DFT results

AgPt4 (space group C2/m), (001)-oriented surface, 12.0 Å thick film by TM (remark: doubtful: it includes the strain energy of another functional's geometry) → surface formation energy 2.56 J m-2
RhV4 (space group C2/m), (010)-oriented surface, 6.2 Å thick film by DFT-PBEsol → surface formation energy 2.92 J m-2
W3TaSi8 (space group C2/m), (001)-oriented surface, 11.9 Å thick film by PET-OMat-S (machine-learned potential) → surface formation energy 2.17 J m-2
fluorite-type UN2, (111)-oriented surface, 12.1 Å thick film by rSCAN (remark: doubtful: it includes the strain energy of another functional's geometry) → surface formation energy 1.11 J m-2
RhSc4Mg3 (space group P4/mmm), (110)-oriented surface, 6.9 Å thick film by PET-OMat-S (machine-learned potential) → surface formation energy 1.01 J m-2
brookite TiO2 (space group Pbca), (010)-oriented surface, 9.2 Å thick film by DFT-PBEsol → surface formation energy 1.00 J m-2 [measured: TiO2 (brookite, Pbca): mean surface energy = 1 J/m² (calorimetry)]
ZrHf2Sc3N6 (space group C2/m), (010)-oriented surface, 14.3 Å thick film by DFT-r2SCAN → surface formation energy 3.15 J m-2
Sn2ZnHf6 (space group P-62m), (10-10)-oriented surface, 6.6 Å thick film by HISS (remark: doubtful: it includes the strain energy of another functional's geometry) → surface formation energy 2.11 J m-2